DFT results

| formula | space group | case | experiment | functional | remark | result |
|---|---|---|---|---|---|---|
| trinickel silicide (Ni3Si) | Pm-3m, #221 | (100) facet, L1₂, asymmetric 17.3 Å slab, p(1×1) relaxed cell, cleavage between layers spaced 1.73 Å, mixed Ni/Si termination on one face and pure Ni on the other | - | r²SCAN | r2SCAN probably overstates the clean faces' magnetism | work function (on the side cut with Ni and Si outermost) 4.43 eV; work function (on the side cut with Ni outermost) 4.91 eV |
| iridium (Ir) | Fm-3m, #225 | (320) facet, unreconstructed (110) vicinal | Ir (fcc, Fm-3m): work function = 5.3 eV (polycrystal) | r2SCAN+rVV10 on rescaled PBEsol geometries | not checked against measurements | work function 5.01 eV |
| titanium nitride (TiN) | Fm-3m, #225 | (7 11 9) facet, Ti-terminated (111) terraces with unreconstructed steps, runner-up edge termination in PBEsol at μ halfway between the pure-element limits, least-coordinated atom Ti with 2 neighbours, stoichiometric | - | GGA-PBEsol | not checked against measurements | work function 4.14 eV |
| cobalt (Co) | P6_3/mmc, #194 | (20-21) facet, miscut from (10-11), no reconstruction, short first interlayer spacing on the terrace, second-lowest-energy step-edge termination (PBEsol), minimum coordination number 6 at Co | Co (phase not stated): work function = 5 eV (typical literature value) | LDA on rescaled PBEsol geometries | not checked against measurements | work function 4.86 eV |
| titanium diboride (TiB2) | P6/mmm, #191 | (10-10) facet, isostructural with AlB2, relaxed (1×1) slab 15.7 Å thick, cleaved at a 0.87 Å layer spacing, the two surfaces terminated by B and Ti respectively | - | r²SCAN | r2SCAN probably overstates the clean faces' magnetism | work function (on the side cut with B outermost) 4.69 eV; work function (on the side cut with Ti outermost) 3.83 eV |
| rhodium (Rh) | Fm-3m, #225 | (430) facet, unreconstructed (110) vicinal | Rh (Fm-3m): work function = 5.03 eV (photoelectric) | r2SCAN+rVV10 on rescaled PBEsol geometries | not checked against measurements; run without spin, though a magnetic state lies lower | work function 4.61 eV |
| ZrN | Fm-3m | (210) surface, 15.4 Å slab, with a stepped cut in a cell of 4.59 × 10.25 Å | ZrN (Fm-3m): work function = 3.9 eV | r²SCAN | r2SCAN probably overstates the clean faces' magnetism | work function 2.30 eV |
| Mo | Im-3m | cleavage through a sheet of Rh on Mo sites in the (100) plane, 2.52 Rh per nm² or 1 per 4 primitive cells of the plane, neutral cell, cut between atomic planes 1.58 Å apart, with Rh on the relaxed surface after cleaving | - | r²SCAN | r2SCAN probably overstates the clean faces' magnetism | work function (of the face with Rh) 3.81 eV |